Experimentally, Mg3N2 (cubic, Ia-3) has a formation enthalpy of -0.9566 eV/atom (298 K). At the r²SCAN+rVV10 level, Mg3N2 in P-3m1 shows an E$_{form}$ of -0.83 eV atom⁻¹.

According to r²SCAN+rVV10, Lu$_3$RhO$_6$ in P2$_1$/c has an E$_{form}$ of -3.11 eV atom⁻¹.